Calculated properties

crystal, symmetry, case, method, largest principal value of the r2SCAN BTE lattice thermal conductivity tensor at 300 K [W/m-K], direction-averaged phonon thermal conductivity of the isotopically pure crystal at 300 K from the Boltzmann transport equation with r2SCAN [W/m-K], "4-phonon to total scattering rate ratio for heat-carrying modes (phonon BTE, r2SCAN, 300 K) [%]", "phonon mean free path at 50% cumulative lattice thermal conductivity at 300 K (BTE, r2SCAN) [nm]", lattice thermal conductivity κa at 300 K from r2SCAN BTE calculations [W/m-K], "κ_lat,b (300 K, BTE, r2SCAN) [W/m-K]"
rhombohedral ZnPt3O7, No. 148, temperature: 300, r2SCAN meta-GGA, 69.36, 49.90, 7.0, 288.0, 69.36, 69.36
LaNdAl2O6, R32, temperature: 300, r2SCAN meta-GGA, 8.43, 6.94, 13.0, 3.3, 6.16, 6.16
NaInSb3As, Pnma, temperature: 300, r2SCAN meta-GGA, 1.71, 0.85, 18.1, 10.7, 0.42, 1.71
rhombohedral Hf2ZrN4, No. 166, temperature: 300, r2SCAN meta-GGA, 7.33, 6.73, 12.5, 19.9, 7.33, 7.33